Calculated properties

Compound	Method	Remark	Γex per path for adatom exchange with a surface atom at 25 °C [s⁻¹]	Γex per path for adatom exchange with a surface atom at 100 °C [s⁻¹]	Γex per path for adatom exchange with a surface atom at 250 °C [s⁻¹]	Γex per path for adatom exchange with a surface atom at 400 °C [s⁻¹]
a single Mo adatom on Cu(111) with Ti in a quarter of its top layer	transition-state theory on RPBE with r2SCAN+rVV10's prefactor	not checked against measurements; the added element's arrangement is assumed; the prefactor is assumed, and may be tenfold off	11	2500	1.2e+06	3.7e+07
a single Co adatom on Mo(110) with Si in a quarter of its top layer	transition-state theory on PBEsol with r2SCAN+rVV10's prefactor	not checked against measurements; functionals disagree on its spin; the added element's arrangement is assumed; the prefactor is assumed, and may be tenfold off	60	9400	3e+06	7.3e+07
a single Ru adatom on W(110) with Sn in a quarter of its top layer	transition-state theory on r2SCAN+rVV10	not checked against measurements; the added element's arrangement is assumed; the prefactor is assumed, and may be tenfold off	5.6e-17	2.9e-11	9e-05	0.36
lone Mo adatom on the Co-alloyed Ta(110) surface, with Co in 25% of top-layer sites	transition-state theory on RPBE with PBEsol's prefactor	not checked against measurements; the adatom is metastable, as it's lower once it enters or rearranges the surface; the slab's magnetism may be an artefact; the added element's arrangement is assumed; the prefactor is assumed, and may be tenfold off	7.3e+07	6.7e+08	8.3e+09	3.4e+10